Calculated properties

According to r2SCANh, W₄Re₃Ir in Im3̄m has a net spin moment of 0.3 μB per atom.
At the G0W0 from r2SCAN (with r2SCAN's spin-orbit coupling added) level, spinel cadmium thioaluminate in Fd3̄m shows a calculated minimum direct band gap (G0W0+SOC) of 4.09 eV and a calculated minimum direct gap minus fundamental gap from G0W0 with spin-orbit coupling of 0.00 eV.
At the r2SCAN's bands fitted to HSE06's (with spin-orbit coupling) level, rucklidgeite (PbBi₂Te₄) (temperature: 600, bands: hse06, carriers: holes, doping: 19) shows a band gap used in the calculation (HSE06 with spin-orbit coupling) of 0.11 eV.
According to r2SCAN+rVV10, a (310)-oriented SbBr₄ surface in P4̄3m (remark: perhaps lowered by a distortion) has an E_surf of 0.0 J/m^2.
According to r2SCAN+rVV10, Li2CdZnBi2 in P-4m2 has a bulk modulus K of 40 GPa.
At the DFT (PBEsol) level, zirconium mononitride (ZrN) in P6₃/mmc (wavelength: 800, thickness: 10) shows a color coordinate b* of 3, a chroma of 3, a solar-weighted absorptance of a planar surface of 52 %, a daylight transmittance at a film thickness of 10 nm of 52 %, a hyperbolic bandwidth of 0.15 eV and a 800 nm reflectivity contrast between light polarizations of 60 points.
According to DFT (r2SCAN), ZnMn₄Fe₃N₈ in P4̄m2 has a largest atomic magnetic moment of 3.19 μ_B, a μ0M of 0.00 T and an unsigned degree of spin polarisation at EF of 98 %.
According to DFT (r2SCAN), a (001)-oriented Ta₂NbB₂ surface in Cmmm has an E_surf of 3.7 J/m^2.
At the r2SCAN+rVV10 level, TiSeS in R3m (ISPIN = 1) shows a volume of 21 Å³ per atom.
According to AMSET without the carriers' screening of phonons (r2SCAN's bands fitted to HSE06's, with spin-orbit coupling), MgHg3S4 in I-42m (temperature: 900, bands: hse06, carriers: electrons, doping: 19) has an AMSET thermopower at n = 10¹⁹ cm⁻³ and T = 900 K of -208 uV/K, a peak n-type thermoelectric power factor S²σ at 900 K from AMSET of 3.1 μW/(cm K²), a maximum n-type power factor along the best axis at 900 K (AMSET) of 3.2 μW/(cm K²), an n-type power factor anisotropy at 900 K (AMSET, best-axis peak over worst-axis value at the same doping) of 1.0 and a peak n-type ZT at 900 K with an assumed lattice thermal conductivity of 0.23.
At the DFT (PBEsol) level, Ba5Rh2Pd2Ge4H5F in I-4m2 shows a bulk modulus K of 51 GPa.
At the DFT (r2SCAN) level, CaAgI₃ in C2/c shows a formation enthalpy of -1.2 eV per atom.
According to r2SCAN, from the optical spectrum, Sr₂TaO₄ in I4/mmm has a plasma frequency of the conduction electrons of 3.06 eV.
According to DFT (PBEsol), MgHfO2 in P63/mmc has a bulk modulus K of 192 GPa.
According to DFT (r2SCAN), CdZn2TeIBr3 in P3m1 has a formation enthalpy of -0.7 eV per atom.
At the r2SCAN+rVV10 level, LiBaMgInTe3 in R3m shows a shear modulus of elasticity of 14 GPa and an E of 36 GPa.
According to DFT (r2SCAN), the (001) face of molybdenum monoboride (MoB) in Pnma has an E_surf of 3.1 J/m^2.
According to r2SCAN+rVV10, the (100) surface of FeTe2 in Pa-3 has a vacuum work function of 4.7 eV.
According to r2SCAN+rVV10, the (211) surface of Sc2Zn2O in Fd-3m (remark: perhaps lowered by a distortion) has an E_surf of 0.8 J/m^2.
At the DFT (r2SCAN) level, Ti₂NbAg₄Au₂In in P4/mmm shows a net spin moment of 0.0 μB per atom.
According to r2SCAN+rVV10, In₂Al₃Sb₅ in C2 has a volume of 31 Å³ per atom.
At the PBEsol, with HSE06's band energies level, WTeSe in R3m (carriers: electrons) (remark: not converged) shows a mobility of electrons along the most favourable axis, calculated with full matrix elements of 630 cm²/(V s), a μn in the basal plane of a hexagonal, trigonal or tetragonal structure of 630 cm²/(V s), a c-axis electron mobility (tetragonal, trigonal or hexagonal) of 350 cm²/(V s) and an electron transport relaxation time τe of 140 fs.
At the r2SCAN, quasi-harmonic to first order level, Ta₄Ru₂C in Fd3̄m shows an average linear CTE at room temperature (r2SCAN) of 5.5 ppm/K, a linear thermal expansivity α averaged from 300 K to 1000 K using the r2SCAN meta-GGA of 5.9 ppm/K, a r2SCAN Grüneisen parameter γ at room temperature of 1.74 and a r2SCAN thermal pressure coefficient at room temperature of 4.41 MPa/K.
At the r2SCAN+D4 level, Hf3TiTe2 in P4mm shows a shear modulus of elasticity of 35 GPa and an E of 85 GPa.